DFT results

Formula; Space group; Case; Functional; Remark; Result; measured
Ta₅Nb₂Co₆(101̄1) surface; #166; film thickness 8.4 Å; DFT (r2SCAN); -; density of states within about 0.2 eV of the Fermi energy 1.204 states/eV per atom; -
TiMo₃S₆Se₂; #25; S_Se⁰, 24-atom supercell; mBEEF; -; density of states within about 0.4 eV of the Fermi energy 0.309 states/eV per atom; -
ZnSe (zinc selenide); #160; (112̄0) surface plane, film thickness 9.9 Å; hybrid DFT (HSE06); -; theoretical band gap 2.9 eV; bulk ZnSe (F-43m): band gap 2.8 eV (0 K)
VMoP₂(101̄0) surface; #164; film thickness 8.1 Å; MS1; -; surface energy 1.7 J/m2; -
CaZnPb(112̄0) surface; #186; film thickness 11.8 Å; DFT (r2SCAN); doubtful; vacuum work function 3.6 eV; -
Pd₃CuGa₂(010) surface; #72; film thickness 6.6 Å; DFT-PBEsol; -; density of states within about 0.2 eV of the Fermi energy 0.357 states/eV per atom; -
TaRu₃; #194; V_Ru⁰, 24-atom simulation cell, Ru-rich chemical potentials; optB88-vdW; doubtful: it includes the strain energy of another functional's geometry; E_form 1.9 eV; -
BaIr₂Sn₂; #129; -; rev-vdW-DF2; -; density of states within about 0.2 eV of the Fermi energy 0.600 states/eV per atom; -
ScIn3Ga4O12; C2/m; -; MACE-MPA-0 (machine-learned potential); -; ΔEf -2.1 eV atom⁻¹; -
TiNbGa6; P4/mmm; -; TM; -; density of states within about 0.4 eV of the Fermi energy 0.257 states/eV per atom; -
Pb₇S₄Se₃; #1; Se_Pb⁰ (site 3 of 7), 28-atom supercell; DFT-PBEsol; doubtful; "total spin magnetic moment of the cell 0.167 μ_B; maximum atom-resolved spin moment 0.063 μ_B"; -
CoAg₃Zn₄; #123; -; DFT (r2SCAN); -; theoretical band gap 0.0 eV; -
Ni₅O₈; #12; -; hybrid DFT (HSE06); not the ground state; theoretical band gap 1.6 eV; -
SnGe₂Si₄; #1; -; hybrid DFT (HSE06); -; density of states within about 0.4 eV of the Fermi energy 0.045 states/eV per atom; -
W5Mo3; R32; (10-10) surface, 6.1 Å film; hybrid DFT (HSE06); -; theoretical band gap 0.0 eV; -
MgPt₂Ga; #123; V_Pt⁰, 32-atom supercell; HSE03; -; density of states within about 0.4 eV of the Fermi energy 0.238 states/eV per atom; -